Simulation summary

CsRb2Ag3As2 (R-3m), -4.5% biaxial strain in the (0001) plane by DD-RSH-CAM -> calculated band gap 2.1 eV
In3Ga2BN6 (P3m1) by PET-OMAD-S (machine-learned potential) (remark: without LO-TO splitting) -> highest zone-center phonon 1162 cm-1
B2Cl3I3 (P-6) by PET-OMAD-S+D3(BJ) (machine-learned potential) -> elastic constant C44 1.35 GPa, Poisson's ratio (Hill average) 0.291
B3N2P (Fmm2), at 1 GPa by r2SCAN+D3(BJ) -> onset of strong absorption (10 per μm) 2.517 eV, reflectance at 589 nm 25.84 %, refractive index at 589 nm 3.068, extinction coefficient at 589 nm 0.009, refractive index at 193 nm 1.688, extinction coefficient at 193 nm 0.935
InGaWO6 (P-31c), -0.5% uniaxial strain along [0001] by r²SCAN -> volume 11 Å³/atom
Pt6GeSi2 (Cmcm) by r²SCAN -> formation energy -0.7 eV/atom
Au2CdGeTe4 (I-42m) by LDA (remark: doubtful: it includes the strain energy of another functional's geometry) -> formation energy -0.1 eV/atom
Mn2C (Pnnm) by MS-PBEl -> density of states within about 0.2 eV of the Fermi level 0.453 states/eV per atom, spin polarisation near the Fermi level -11.35 %, largest spin moment on one atom 2.616 μB